Calculated properties

According to DFT-r2SCAN, vacancy-mediated tin diffusion in RuAl [Pm-3m] (substitutional on the Al site, paired with V_Al) (remark: this method missed its lab check; a structure wasn't relaxed in its final electronic state; the vacancy wasn't relaxed in its final electronic state) has a diffusion activation energy at constant vacancy concentration of 3.22 eV.

At the PBEsol on r²SCAN geometries level, Zn migration by the vacancy mechanism in NiAl [Pm-3m] (on Al's site, paired with a vacancy of Al) (remark: the same calculation in r2SCAN missed its lab check; an upper bound) shows a diffusion activation energy at constant vacancy concentration of 1.99 eV.